Relaxed structures from a DFT study of these cases:
- diethylzinc adsorbed on a full inhibitor layer of (dimethylamino)trimethylsilane (bound by SiMe3(NMe2) + H* → SiC3H9* + C2H7N; 2.7 per nm²) on amorphous Al2O3 with 7.2 OH per nm²
- the reaction O-H* + ZnEt2 → O-ZnEt* + C2H6 (ZnEt2 = diethylzinc) at a full inhibitor layer of (dimethylamino)trimethylsilane (bound by SiMe3(NMe2) + H* → SiC3H9* + C2H7N; 2.7 per nm²) on amorphous Al2O3 with 7.2 OH per nm²
- the reaction O-[C3H9Si]* + ZnEt2 → O-ZnEt* + [C3H9Si]Et (ZnEt2 = diethylzinc) at a full inhibitor layer of (dimethylamino)trimethylsilane (bound by SiMe3(NMe2) + H* → SiC3H9* + C2H7N; 2.7 per nm²) on amorphous Al2O3 with 7.2 OH per nm²
- diethylzinc adsorbed on a full inhibitor layer of (dimethylamino)trimethylsilane (bound by SiMe3(NMe2) + H* → SiC3H9* + C2H7N; 2.7 per nm²), less one molecule per cell, on amorphous Al2O3 with 7.2 OH per nm²
- the reaction O-H* + ZnEt2 → O-ZnEt* + C2H6 (ZnEt2 = diethylzinc) at a full inhibitor layer of (dimethylamino)trimethylsilane (bound by SiMe3(NMe2) + H* → SiC3H9* + C2H7N; 2.7 per nm²), less one molecule per cell, on amorphous Al2O3 with 7.2 OH per nm²
- the reaction O-[C3H9Si]* + ZnEt2 → O-ZnEt* + [C3H9Si]Et (ZnEt2 = diethylzinc) at a full inhibitor layer of (dimethylamino)trimethylsilane (bound by SiMe3(NMe2) + H* → SiC3H9* + C2H7N; 2.7 per nm²), less one molecule per cell, on amorphous Al2O3 with 7.2 OH per nm²

They can include metastable forms and reference structures, such as a clean host or a free molecule. Learned potentials proposed many of the starting structures, and made any amorphous part.

A slab (Al36C13H48O61Si3Zn), relaxed in r2SCAN+rVV10 with the first 52 atoms held:
162
Lattice="10.3634 0 0 -0.0736 10.699 0 0 0 30" pbc="T T F"
H 0.559 4.656 6
H 9.607 0.713 6.199
H 5.632 10.403 6.731
O 0.467 5.129 6.829
O 9.748 10.666 6.761
H 9.216 6.821 7.071
O 5.081 10.394 7.52
H 5.85 3.325 7.611
H 1.074 0.032 7.696
O 8.667 6.339 7.703
O 9.895 2.857 7.856
O 7.309 9.059 7.923
O 7.394 1.112 8.008
O 5.21 2.731 8.013
O 2.407 3.369 8.13
Al 9.449 4.684 8.081
Al 1.776 5.05 8.104
O 2.843 6.349 8.106
Al 8.641 10.293 8.097
O 1.708 0.529 8.281
Al 1.059 2.227 8.485
Al 5.694 1.061 8.626
O 7.882 4.029 8.639
O 9.609 8.793 8.656
Al 8.473 2.212 8.85
Al 5.698 9.097 8.78
Al 8.071 7.672 8.858
O 3.776 9.044 9.201
Al 3.864 3.176 9.336
O 0.419 4.942 9.326
O 9.387 0.712 9.424
Al 3.141 7.388 9.432
O 4.031 1.361 9.509
O 6.329 7.542 9.528
Al 2.936 10.63 9.5
O 5.972 10.427 9.972
Al 6.879 4.149 10.114
O 0.801 2.328 10.245
O 5.134 4.168 10.174
Al 10.305 8.272 10.16
O 1.593 7.613 10.329
O 9.011 7.104 10.36
O 7.605 2.534 10.503
O 2.728 4.054 10.619
Al 0.226 0.58 10.739
O 4.096 6.629 10.674
Al 0.954 4.024 10.781
O 1.936 10.629 10.955
O 7.274 5.504 11.122
Al 5.875 6.843 11.183
O 9.971 9.604 11.252
Al 4.009 4.947 11.604
Al 5.879 10.118 11.64
Al 8.891 5.927 11.702
O 10.067 4.555 11.955
Al 8.008 1.813 12.091
Al 1.995 7.281 12.084
O 9.729 1.31 12.209
O 6.372 8.451 12.194
O 4.381 10.538 12.502
O 6.873 0.549 12.584
O 2.473 5.65 12.562
O 5.24 5.97 12.614
O 0.288 7.447 12.679
Al 2.545 10.393 12.693
O 4.487 3.602 12.811
Al 10.096 9.148 12.902
O 2.749 8.529 13.079
O 7.607 3.117 13.171
O 2.301 1.437 13.312
O 8.628 5.944 13.506
O 0.888 10.239 13.531
Al 0.374 1.225 13.73
Al 3.505 2.549 13.804
Al 6.014 3.339 13.802
Al 9.706 4.355 13.828
Al 7.078 8.517 13.872
Al 5.365 0.228 14.035
O 8.826 8.621 13.966
Al 2.258 5.397 14.296
Al 5.146 6.147 14.316
O 0.216 2.893 14.369
O 5.062 1.907 14.487
O 0.558 5.53 14.542
Al 9.966 7.061 14.452
H 1.618 3.342 14.845
O 2.579 3.717 14.805
O 6.499 7.153 14.8
O 6.62 9.987 14.795
O 6.042 4.722 14.922
O 3.506 6.545 14.859
O 3.892 9.97 14.913
O 9.43 0.846 14.964
Al 2.861 8.324 14.958
Al 7.652 5.639 15.088
O 1.01 8.045 15.206
O 8.646 4.175 15.34
Al 8.021 10.677 15.696
Al 9.218 2.526 15.766
O 8.862 6.768 15.94
H 3.882 10.111 15.874
O 7.579 1.632 16.248
H 0.895 8.202 16.154
H 8.557 7.606 16.339
H 3.75 1.204 16.591
O 3.049 8.444 16.72
H 6.872 1.924 16.833
O 8.443 9.514 16.897
O 10.098 2.591 17.246
H 5.073 3.227 17.233
H 0.625 5.632 17.163
H 5.543 6.423 17.17
H 2.641 2.365 17.285
C 3.509 1.743 17.514
H 2.005 4.585 17.519
H 6.004 9.262 17.496
H 4.035 5.594 17.573
H 0.613 0.485 17.661
H 1.2 9.537 17.738
C 1.088 5.015 17.938
C 4.723 6.379 17.893
C 4.698 2.563 18.023
Si 3.896 8.057 18.051
H 3.174 1.002 18.243
H 8.202 4.93 18.191
C 0.525 10.246 18.222
H 5.523 1.896 18.311
C 5.281 9.276 18.317
Si 9.13 9.664 18.393
H 4.915 10.297 18.445
Si 10.302 3.637 18.471
H 9.617 7.241 18.635
H 1.374 5.657 18.774
H 5.163 6.095 18.855
H 8.451 1.232 18.964
C 8.642 4.338 18.999
C 9.052 7.985 19.203
H 5.828 9.012 19.227
H 0.941 10.456 19.211
H 7.943 3.536 19.254
H 8.023 7.623 19.279
C 8.297 0.246 19.409
H 1.842 7.65 19.437
H 7.225 0.06 19.473
Zn 4.281 3.653 19.572
C 2.829 8.091 19.586
H 1.698 2.347 19.661
C 0.733 2.785 19.936
H 8.731 4.991 19.871
H 2.679 9.119 19.923
H 9.47 8.016 20.212
H 0.112 1.982 20.335
H 8.695 0.279 20.427
H 3.321 7.548 20.397
H 0.911 3.504 20.741
H 2.935 5.204 20.981
C 3.852 4.636 21.176
H 4.633 5.385 21.351
H 2.889 3.015 22.283
C 3.675 3.76 22.421
H 4.591 3.217 22.667
H 3.407 4.351 23.303

A slab (Al36C13H48O61Si3Zn), relaxed in r2SCAN+rVV10 with the first 52 atoms held:
162
Lattice="10.3634 0 0 -0.0736 10.699 0 0 0 30" pbc="T T F"
H 0.559 4.656 6
H 9.607 0.713 6.199
H 5.632 10.403 6.731
O 0.467 5.129 6.829
O 9.748 10.666 6.761
H 9.216 6.821 7.071
O 5.081 10.394 7.52
H 5.85 3.325 7.611
H 1.074 0.032 7.696
O 8.667 6.339 7.703
O 9.895 2.857 7.856
O 7.309 9.059 7.923
O 7.394 1.112 8.008
O 5.21 2.731 8.013
O 2.407 3.369 8.13
Al 9.449 4.684 8.081
Al 1.776 5.05 8.104
O 2.843 6.349 8.106
Al 8.641 10.293 8.097
O 1.708 0.529 8.281
Al 1.059 2.227 8.485
Al 5.694 1.061 8.626
O 7.882 4.029 8.639
O 9.609 8.793 8.656
Al 8.473 2.212 8.85
Al 5.698 9.097 8.78
Al 8.071 7.672 8.858
O 3.776 9.044 9.201
Al 3.864 3.176 9.336
O 0.419 4.942 9.326
O 9.387 0.712 9.424
Al 3.141 7.388 9.432
O 4.031 1.361 9.509
O 6.329 7.542 9.528
Al 2.936 10.63 9.5
O 5.972 10.427 9.972
Al 6.879 4.149 10.114
O 0.801 2.328 10.245
O 5.134 4.168 10.174
Al 10.305 8.272 10.16
O 1.593 7.613 10.329
O 9.011 7.104 10.36
O 7.605 2.534 10.503
O 2.728 4.054 10.619
Al 0.226 0.58 10.739
O 4.096 6.629 10.674
Al 0.954 4.024 10.781
O 1.936 10.629 10.955
O 7.274 5.504 11.122
Al 5.875 6.843 11.183
O 9.971 9.604 11.252
Al 4.009 4.947 11.604
Al 5.879 10.12 11.639
Al 8.891 5.924 11.699
O 10.065 4.551 11.954
Al 8.004 1.815 12.093
Al 1.999 7.282 12.085
O 9.724 1.308 12.207
O 6.371 8.454 12.186
O 4.383 10.542 12.497
O 6.871 0.548 12.592
O 2.476 5.651 12.568
O 5.239 5.967 12.611
O 0.293 7.453 12.682
Al 2.548 10.397 12.7
O 4.488 3.602 12.809
Al 10.098 9.151 12.902
O 2.756 8.53 13.081
O 7.596 3.115 13.175
O 2.291 1.447 13.3
O 8.631 5.942 13.502
O 0.891 10.239 13.536
Al 0.369 1.225 13.726
Al 3.497 2.554 13.795
Al 6.007 3.343 13.813
Al 9.705 4.353 13.83
Al 7.078 8.522 13.86
Al 5.363 0.242 14.03
O 8.825 8.63 13.964
Al 2.26 5.402 14.306
Al 5.146 6.153 14.311
O 0.207 2.888 14.375
Al 9.966 7.058 14.446
O 5.047 1.913 14.499
O 0.556 5.526 14.537
O 2.576 3.716 14.807
O 6.507 7.152 14.771
O 6.6 9.979 14.801
H 1.617 3.345 14.851
O 6.036 4.731 14.926
O 3.512 6.551 14.866
O 3.825 10.041 14.892
O 9.422 0.836 14.955
Al 2.858 8.334 14.958
Al 7.65 5.643 15.084
O 1.013 8.03 15.211
O 8.636 4.171 15.339
Al 8.022 10.659 15.695
Al 9.209 2.518 15.765
H 3.743 10.291 15.823
O 8.862 6.767 15.933
H 0.93 8.105 16.171
O 7.578 1.61 16.252
H 8.56 7.601 16.341
O 3.039 8.443 16.712
H 6.94 1.906 16.907
O 8.442 9.494 16.896
H 0.526 5.582 17.073
H 6.242 8.194 17.088
O 10.067 2.583 17.255
H 4.868 2.692 17.329
H 1.999 4.651 17.401
H 5.14 0.084 17.539
H 6.262 3.759 17.484
H 5.458 6.665 17.527
H 1.172 9.608 17.637
H 0.583 0.554 17.731
C 1.073 5.031 17.841
C 5.605 7.707 17.828
Si 3.971 8.594 18.03
C 5.484 3.241 18.052
H 3.506 0.331 18.185
H 4.116 4.9 18.193
C 0.523 10.272 18.212
C 4.338 10.423 18.276
H 8.249 4.9 18.398
Si 9.157 9.608 18.384
Si 0.017 3.62 18.464
H 9.815 7.216 18.524
H 1.343 5.725 18.64
H 5.974 2.504 18.698
H 6.149 7.711 18.778
C 4.651 4.229 18.873
H 8.228 1.067 19.056
C 9.24 7.908 19.143
C 8.782 4.322 19.161
H 0.983 10.395 19.198
H 8.256 7.462 19.301
H 4.767 10.633 19.259
H 3.869 3.688 19.417
C 8.218 0.052 19.462
H 1.826 2.25 19.478
H 8.123 3.523 19.513
H 3.093 6.803 19.486
C 3.135 7.895 19.548
H 7.107 10.416 19.53
H 2.113 8.257 19.676
C 0.912 2.727 19.842
H 8.979 4.992 20.001
Zn 5.6 5.348 20.14
H 9.733 7.959 20.119
H 0.286 1.947 20.281
H 3.701 8.154 20.448
H 8.62 0.098 20.477
H 1.191 3.421 20.639
H 6.444 7.498 21.138
C 6.377 6.47 21.513
H 7.411 6.156 21.693
H 4.551 6.777 22.682
C 5.583 6.449 22.826
H 5.54 5.445 23.256
H 6.025 7.103 23.584

A slab (Al36C13H48O61Si3Zn), relaxed in r2SCAN+rVV10 with the first 52 atoms held:
162
Lattice="10.3634 0 0 -0.0736 10.699 0 0 0 30" pbc="T T F"
H 0.559 4.656 6
H 9.607 0.713 6.199
H 5.632 10.403 6.731
O 0.467 5.129 6.829
O 9.748 10.666 6.761
H 9.216 6.821 7.071
O 5.081 10.394 7.52
H 5.85 3.325 7.611
H 1.074 0.032 7.696
O 8.667 6.339 7.703
O 9.895 2.857 7.856
O 7.309 9.059 7.923
O 7.394 1.112 8.008
O 5.21 2.731 8.013
O 2.407 3.369 8.13
Al 9.449 4.684 8.081
Al 1.776 5.05 8.104
O 2.843 6.349 8.106
Al 8.641 10.293 8.097
O 1.708 0.529 8.281
Al 1.059 2.227 8.485
Al 5.694 1.061 8.626
O 7.882 4.029 8.639
O 9.609 8.793 8.656
Al 8.473 2.212 8.85
Al 5.698 9.097 8.78
Al 8.071 7.672 8.858
O 3.776 9.044 9.201
Al 3.864 3.176 9.336
O 0.419 4.942 9.326
O 9.387 0.712 9.424
Al 3.141 7.388 9.432
O 4.031 1.361 9.509
O 6.329 7.542 9.528
Al 2.936 10.63 9.5
O 5.972 10.427 9.972
Al 6.879 4.149 10.114
O 0.801 2.328 10.245
O 5.134 4.168 10.174
Al 10.305 8.272 10.16
O 1.593 7.613 10.329
O 9.011 7.104 10.36
O 7.605 2.534 10.503
O 2.728 4.054 10.619
Al 0.226 0.58 10.739
O 4.096 6.629 10.674
Al 0.954 4.024 10.781
O 1.936 10.629 10.955
O 7.274 5.504 11.122
Al 5.875 6.843 11.183
O 9.971 9.604 11.252
Al 4.009 4.947 11.604
Al 5.88 10.119 11.64
Al 8.891 5.926 11.701
O 10.066 4.555 11.955
Al 8.009 1.813 12.091
Al 1.996 7.281 12.083
O 9.73 1.31 12.208
O 6.372 8.451 12.195
O 4.382 10.537 12.504
O 6.874 0.55 12.585
O 2.472 5.65 12.56
O 5.239 5.97 12.614
O 0.29 7.449 12.68
Al 2.546 10.394 12.693
O 4.49 3.601 12.808
Al 10.096 9.149 12.901
O 2.753 8.529 13.078
O 7.608 3.118 13.172
O 2.301 1.439 13.308
O 8.626 5.945 13.505
O 0.891 10.238 13.529
Al 0.377 1.225 13.728
Al 3.506 2.549 13.799
Al 6.016 3.338 13.802
Al 9.704 4.353 13.827
Al 7.078 8.515 13.872
Al 5.365 0.229 14.037
O 8.827 8.624 13.967
Al 2.256 5.399 14.294
Al 5.145 6.145 14.315
O 0.211 2.891 14.369
O 5.062 1.908 14.488
O 0.556 5.529 14.54
Al 9.966 7.061 14.451
H 1.623 3.344 14.85
O 2.58 3.718 14.802
O 6.497 7.152 14.8
O 6.617 9.983 14.796
O 6.042 4.722 14.921
O 3.505 6.544 14.855
O 3.88 9.984 14.914
O 9.438 0.838 14.962
Al 2.863 8.325 14.955
Al 7.651 5.639 15.089
O 1.013 8.043 15.207
O 8.643 4.175 15.342
Al 8.028 10.669 15.692
Al 9.216 2.521 15.763
O 8.861 6.771 15.938
H 3.863 10.126 15.874
O 7.581 1.623 16.237
H 0.902 8.189 16.156
H 8.559 7.609 16.34
H 3.887 1.262 16.705
O 3.061 8.44 16.717
H 6.878 1.912 16.829
O 8.454 9.508 16.895
H 5.501 6.355 17.123
O 10.087 2.59 17.25
H 0.498 5.683 17.181
H 5.396 3.182 17.32
H 2.923 2.557 17.381
H 1.907 4.653 17.466
H 6.038 9.199 17.517
C 3.713 1.841 17.619
H 3.992 5.548 17.571
H 0.624 0.493 17.677
H 1.217 9.545 17.72
C 0.999 5.06 17.925
C 4.696 6.329 17.863
Si 3.901 8.021 18.041
C 4.989 2.533 18.108
H 8.098 4.833 18.184
C 0.542 10.243 18.219
C 5.303 9.217 18.326
H 3.302 1.154 18.362
H 5.753 1.786 18.362
Si 9.148 9.651 18.389
H 4.941 10.241 18.446
Si 10.264 3.645 18.469
H 9.623 7.222 18.614
H 1.305 5.686 18.766
H 5.157 6.051 18.817
H 8.429 1.206 18.965
C 8.582 4.294 19.006
C 9.07 7.968 19.19
H 5.831 8.951 19.246
H 0.962 10.434 19.211
H 7.927 3.469 19.303
H 8.039 7.613 19.276
C 8.313 0.22 19.419
H 1.838 7.647 19.425
H 7.248 0.005 19.515
H 1.708 2.416 19.638
C 2.837 8.056 19.579
Zn 4.756 3.647 19.678
C 0.735 2.824 19.929
H 8.655 4.983 19.851
H 2.719 9.082 19.936
H 9.499 7.991 20.196
H 0.144 2.003 20.339
H 8.738 0.269 20.426
H 3.318 7.485 20.379
H 0.903 3.549 20.73
H 5.921 6.313 20.874
H 3.583 5.287 21.131
C 4.494 4.694 21.277
C 5.663 5.605 21.668
H 6.568 5.032 21.88
H 4.267 4.01 22.102
H 5.438 6.198 22.56

A slab (Al36C9H38O61Si3), relaxed in r2SCAN+rVV10 with the first 52 atoms held:
147
Lattice="10.3634 0 0 -0.0736 10.699 0 0 0 27.5" pbc="T T F"
H 0.559 4.656 6
H 9.607 0.713 6.199
H 5.632 10.403 6.731
O 0.467 5.129 6.829
O 9.748 10.666 6.761
H 9.216 6.821 7.071
O 5.081 10.394 7.52
H 5.85 3.325 7.611
H 1.074 0.032 7.696
O 8.667 6.339 7.703
O 9.895 2.857 7.856
O 7.309 9.059 7.923
O 7.394 1.112 8.008
O 5.21 2.731 8.013
O 2.407 3.369 8.13
Al 9.449 4.684 8.081
Al 1.776 5.05 8.104
O 2.843 6.349 8.106
Al 8.641 10.293 8.097
O 1.708 0.529 8.281
Al 1.059 2.227 8.485
Al 5.694 1.061 8.626
O 7.882 4.029 8.639
O 9.609 8.793 8.656
Al 8.473 2.212 8.85
Al 5.698 9.097 8.78
Al 8.071 7.672 8.858
O 3.776 9.044 9.201
Al 3.864 3.176 9.336
O 0.419 4.942 9.326
O 9.387 0.712 9.424
Al 3.141 7.388 9.432
O 4.031 1.361 9.509
O 6.329 7.542 9.528
Al 2.936 10.63 9.5
O 5.972 10.427 9.972
Al 6.879 4.149 10.114
O 0.801 2.328 10.245
O 5.134 4.168 10.174
Al 10.305 8.272 10.16
O 1.593 7.613 10.329
O 9.011 7.104 10.36
O 7.605 2.534 10.503
O 2.728 4.054 10.619
Al 0.226 0.58 10.739
O 4.096 6.629 10.674
Al 0.954 4.024 10.781
O 1.936 10.629 10.955
O 7.274 5.504 11.122
Al 5.875 6.843 11.183
O 9.971 9.604 11.252
Al 4.009 4.947 11.604
Al 5.877 10.12 11.641
Al 8.89 5.926 11.701
O 10.066 4.554 11.953
Al 8.004 1.814 12.092
Al 1.998 7.281 12.084
O 9.726 1.309 12.204
O 6.373 8.455 12.193
O 4.381 10.541 12.505
O 6.869 0.551 12.588
O 2.475 5.651 12.564
O 5.241 5.97 12.614
O 0.291 7.451 12.681
Al 2.546 10.395 12.694
O 4.492 3.6 12.807
Al 10.096 9.15 12.902
O 2.754 8.531 13.079
O 7.601 3.115 13.174
O 2.297 1.441 13.301
O 8.63 5.943 13.505
O 0.89 10.239 13.533
Al 0.373 1.226 13.721
Al 3.503 2.549 13.792
Al 6.012 3.34 13.81
Al 9.709 4.355 13.825
Al 7.08 8.524 13.87
Al 5.363 0.236 14.038
O 8.828 8.626 13.969
Al 2.262 5.398 14.301
Al 5.151 6.149 14.316
O 0.217 2.891 14.36
Al 9.969 7.059 14.449
O 5.052 1.911 14.5
O 0.56 5.528 14.537
H 1.62 3.341 14.841
O 2.58 3.713 14.799
O 6.507 7.155 14.79
O 6.616 9.991 14.801
O 9.42 0.847 14.948
O 6.044 4.726 14.926
O 3.513 6.545 14.86
O 3.869 10.003 14.914
Al 2.865 8.326 14.955
Al 7.656 5.637 15.091
O 1.017 8.036 15.205
O 8.651 4.172 15.34
Al 8.027 10.673 15.7
Al 9.237 2.526 15.764
O 8.868 6.767 15.94
H 3.843 10.16 15.87
H 0.923 8.144 16.162
O 7.602 1.629 16.282
H 8.56 7.601 16.342
O 3.051 8.437 16.71
O 8.429 9.518 16.914
H 7.019 1.882 17
H 0.748 5.604 17.1
O 10.147 2.58 17.222
H 5.841 6.952 17.196
H 2.153 4.554 17.369
H 0.657 0.471 17.594
H 4.521 5.844 17.628
H 1.22 9.512 17.635
H 5.776 9.824 17.613
C 1.257 4.976 17.835
C 5.058 6.747 17.932
Si 3.913 8.225 18.069
C 0.575 10.227 18.147
H 8.387 4.913 18.316
C 4.968 9.75 18.346
H 4.36 10.661 18.307
Si 0.128 3.608 18.433
Si 9.181 9.662 18.38
H 9.639 7.231 18.606
H 1.585 5.605 18.665
H 5.549 6.539 18.886
H 8.52 1.232 18.981
C 8.904 4.349 19.098
H 1.031 10.42 19.122
C 9.113 7.987 19.194
H 1.823 7.627 19.299
H 8.082 7.645 19.317
H 5.428 9.717 19.336
C 8.399 0.246 19.435
H 1.929 2.232 19.445
H 8.226 3.571 19.46
H 7.335 0.052 19.568
C 2.803 8.024 19.567
C 1.011 2.702 19.809
H 9.086 5.036 19.927
H 2.638 8.981 20.066
H 0.389 1.92 20.247
H 9.576 8.012 20.185
H 3.252 7.345 20.296
H 8.858 0.288 20.426
H 1.287 3.396 20.608

A slab (Al36C9H38O61Si3), relaxed in r2SCAN+rVV10 with the first 52 atoms held:
147
Lattice="10.3634 0 0 -0.0736 10.699 0 0 0 27.5" pbc="T T F"
H 0.559 4.656 6
H 9.607 0.713 6.199
H 5.632 10.403 6.731
O 0.467 5.129 6.829
O 9.748 10.666 6.761
H 9.216 6.821 7.071
O 5.081 10.394 7.52
H 5.85 3.325 7.611
H 1.074 0.032 7.696
O 8.667 6.339 7.703
O 9.895 2.857 7.856
O 7.309 9.059 7.923
O 7.394 1.112 8.008
O 5.21 2.731 8.013
O 2.407 3.369 8.13
Al 9.449 4.684 8.081
Al 1.776 5.05 8.104
O 2.843 6.349 8.106
Al 8.641 10.293 8.097
O 1.708 0.529 8.281
Al 1.059 2.227 8.485
Al 5.694 1.061 8.626
O 7.882 4.029 8.639
O 9.609 8.793 8.656
Al 8.473 2.212 8.85
Al 5.698 9.097 8.78
Al 8.071 7.672 8.858
O 3.776 9.044 9.201
Al 3.864 3.176 9.336
O 0.419 4.942 9.326
O 9.387 0.712 9.424
Al 3.141 7.388 9.432
O 4.031 1.361 9.509
O 6.329 7.542 9.528
Al 2.936 10.63 9.5
O 5.972 10.427 9.972
Al 6.879 4.149 10.114
O 0.801 2.328 10.245
O 5.134 4.168 10.174
Al 10.305 8.272 10.16
O 1.593 7.613 10.329
O 9.011 7.104 10.36
O 7.605 2.534 10.503
O 2.728 4.054 10.619
Al 0.226 0.58 10.739
O 4.096 6.629 10.674
Al 0.954 4.024 10.781
O 1.936 10.629 10.955
O 7.274 5.504 11.122
Al 5.875 6.843 11.183
O 9.971 9.604 11.252
Al 4.009 4.947 11.604
Al 5.879 10.122 11.643
Al 8.89 5.926 11.703
O 10.063 4.552 11.953
Al 8.007 1.816 12.091
Al 1.993 7.282 12.085
O 9.728 1.311 12.202
O 6.371 8.454 12.194
O 4.38 10.532 12.511
O 6.871 0.557 12.582
O 2.472 5.652 12.557
O 5.237 5.97 12.615
O 0.284 7.446 12.679
Al 2.542 10.389 12.694
O 4.5 3.595 12.8
Al 10.09 9.145 12.902
O 2.747 8.528 13.087
O 7.613 3.119 13.178
O 2.3 1.433 13.301
O 8.624 5.933 13.51
O 0.885 10.235 13.531
Al 0.371 1.221 13.717
Al 3.505 2.548 13.783
Al 6.017 3.335 13.807
Al 9.698 4.346 13.825
Al 7.073 8.519 13.873
Al 5.346 0.229 14.047
O 8.821 8.62 13.969
Al 2.254 5.398 14.29
Al 5.148 6.145 14.319
O 0.226 2.889 14.356
O 5.052 1.909 14.498
O 0.553 5.523 14.535
Al 9.963 7.053 14.454
H 1.6 3.337 14.792
O 2.569 3.712 14.773
O 6.501 7.152 14.796
O 6.609 9.995 14.792
O 9.415 0.846 14.939
O 6.045 4.72 14.923
O 3.505 6.542 14.859
O 3.858 9.997 14.931
Al 2.853 8.321 14.968
Al 7.656 5.626 15.098
O 1.004 8.037 15.208
O 8.658 4.16 15.355
Al 8.021 10.675 15.691
Al 9.263 2.52 15.784
O 8.858 6.764 15.944
H 3.828 10.165 15.886
H 0.902 8.152 16.163
O 7.631 1.627 16.312
H 8.54 7.602 16.331
O 3.028 8.423 16.73
O 8.384 9.495 16.895
H 7.066 1.863 17.05
H 2.971 2.378 17.014
H 1.917 5.205 17.047
O 10.223 2.524 17.209
H 5.723 6.728 17.155
H 0.234 5.495 17.499
H 5.843 9.604 17.533
H 0.64 0.173 17.625
H 4.34 5.708 17.598
C 1.169 5.033 17.826
C 4.935 6.573 17.897
H 1.059 9.201 17.937
C 2.616 2.371 18.049
Si 3.907 8.134 18.064
Si 0.942 3.21 18.202
C 5.085 9.565 18.32
C 0.441 10.022 18.301
H 2.582 1.335 18.393
Si 8.991 9.633 18.424
H 4.549 10.52 18.351
H 3.361 2.901 18.651
H 1.521 5.552 18.721
H 5.424 6.331 18.845
H 9.214 7.192 18.772
H 8.643 1.302 18.942
H 7.179 0.353 19.278
C 8.268 0.357 19.341
H 7.63 7.755 19.313
C 8.694 8.005 19.286
H 5.611 9.461 19.272
H 0.844 10.314 19.275
H 1.896 7.509 19.433
C 2.854 8.001 19.608
C 0.372 3.051 19.975
H 2.644 8.987 20.025
H 9.768 3.536 20.128
H 0.27 2.006 20.275
H 9.058 8.03 20.316
H 8.537 0.325 20.4
H 3.388 7.43 20.372
H 1.089 3.523 20.653

A slab (Al36C13H48O61Si3Zn), relaxed in r2SCAN+rVV10 with the first 52 atoms held:
162
Lattice="10.3634 0 0 -0.0736 10.699 0 0 0 30" pbc="T T F"
H 0.559 4.656 6
H 9.607 0.713 6.199
H 5.632 10.403 6.731
O 0.467 5.129 6.829
O 9.748 10.666 6.761
H 9.216 6.821 7.071
O 5.081 10.394 7.52
H 5.85 3.325 7.611
H 1.074 0.032 7.696
O 8.667 6.339 7.703
O 9.895 2.857 7.856
O 7.309 9.059 7.923
O 7.394 1.112 8.008
O 5.21 2.731 8.013
O 2.407 3.369 8.13
Al 9.449 4.684 8.081
Al 1.776 5.05 8.104
O 2.843 6.349 8.106
Al 8.641 10.293 8.097
O 1.708 0.529 8.281
Al 1.059 2.227 8.485
Al 5.694 1.061 8.626
O 7.882 4.029 8.639
O 9.609 8.793 8.656
Al 8.473 2.212 8.85
Al 5.698 9.097 8.78
Al 8.071 7.672 8.858
O 3.776 9.044 9.201
Al 3.864 3.176 9.336
O 0.419 4.942 9.326
O 9.387 0.712 9.424
Al 3.141 7.388 9.432
O 4.031 1.361 9.509
O 6.329 7.542 9.528
Al 2.936 10.63 9.5
O 5.972 10.427 9.972
Al 6.879 4.149 10.114
O 0.801 2.328 10.245
O 5.134 4.168 10.174
Al 10.305 8.272 10.16
O 1.593 7.613 10.329
O 9.011 7.104 10.36
O 7.605 2.534 10.503
O 2.728 4.054 10.619
Al 0.226 0.58 10.739
O 4.096 6.629 10.674
Al 0.954 4.024 10.781
O 1.936 10.629 10.955
O 7.274 5.504 11.122
Al 5.875 6.843 11.183
O 9.971 9.604 11.252
Al 4.009 4.947 11.604
Al 5.87 10.12 11.642
Al 8.895 5.917 11.698
O 10.062 4.533 11.955
Al 8.002 1.805 12.09
Al 2.001 7.29 12.081
O 9.725 1.309 12.209
O 6.362 8.459 12.2
O 4.379 10.548 12.509
O 6.867 0.546 12.587
O 2.482 5.665 12.562
O 5.232 5.972 12.613
O 0.288 7.437 12.666
Al 2.545 10.398 12.699
O 4.499 3.589 12.785
Al 10.092 9.139 12.901
O 2.748 8.535 13.088
O 7.608 3.1 13.188
O 2.281 1.443 13.296
O 8.619 5.907 13.497
O 0.887 10.227 13.539
Al 0.348 1.201 13.734
Al 3.501 2.547 13.771
Al 6.006 3.343 13.802
Al 9.681 4.318 13.832
Al 7.074 8.544 13.882
O 8.821 8.59 13.945
Al 5.364 0.242 14.047
Al 2.252 5.426 14.291
Al 5.139 6.174 14.311
O 0.188 2.856 14.419
Al 9.946 7.034 14.422
O 5.049 1.918 14.494
O 0.542 5.502 14.516
O 2.576 3.736 14.746
H 1.624 3.356 14.802
O 6.502 7.162 14.784
O 6.613 10.009 14.825
O 6.025 4.737 14.902
O 3.501 6.573 14.885
O 3.841 10.025 14.912
O 9.39 0.784 14.95
Al 2.834 8.355 14.976
Al 7.639 5.623 15.079
O 0.992 8.006 15.194
O 8.614 4.136 15.35
Al 9.149 2.461 15.756
H 3.744 10.276 15.843
Al 7.991 10.677 15.815
O 8.855 6.738 15.907
H 1.907 1.524 16.029
H 0.897 8.106 16.151
H 8.534 7.581 16.283
O 7.685 1.563 16.547
H 0.896 5.079 16.735
O 2.928 8.538 16.746
O 8.347 9.365 16.915
C 2.266 1.738 17.039
H 3.286 2.119 16.961
H 4.634 4.15 17.075
H 6.052 7.959 17.29
O 9.943 2.573 17.354
H 5.671 2.777 17.389
H 5.084 6.477 17.376
H 2.516 4.928 17.462
H 2.293 0.782 17.559
C 1.453 4.719 17.603
C 5.322 3.724 17.808
Si 1.09 2.916 17.92
H 6.182 4.399 17.862
C 5.316 7.415 17.888
H 0.865 9.658 17.973
H 4.815 0.018 18.12
Si 3.745 8.397 18.146
Zn 8.085 2.109 18.307
H 9.923 6.875 18.261
H 0.048 0.398 18.45
H 1.115 5.302 18.463
Si 8.857 9.136 18.466
H 8.221 6.734 18.679
C 0.109 10.037 18.667
H 5.776 7.154 18.846
C 9.122 7.328 18.844
C 4.176 10.094 18.823
H 3.89 2.781 19.12
H 3.279 10.646 19.112
C 4.662 3.548 19.164
H 2.799 6.445 19.37
H 7.077 10.658 19.4
H 4.196 4.475 19.507
C 2.745 7.529 19.471
H 1.691 7.811 19.453
C 7.61 9.758 19.712
H 0.508 9.947 19.681
H 4.787 9.989 19.721
C 1.152 2.658 19.77
H 5.377 3.237 19.924
H 9.383 7.238 19.904
H 6.857 8.992 19.906
H 8.945 4.495 20.018
H 1.122 1.61 20.07
H 7.198 4.591 20.064
C 7.959 2.545 20.182
H 2.062 3.098 20.179
H 0.313 3.169 20.244
C 8.055 4.046 20.467
H 3.138 7.787 20.459
H 7.046 2.127 20.611
H 8.783 2.013 20.668
H 8.103 9.986 20.661
H 8.093 4.256 21.541
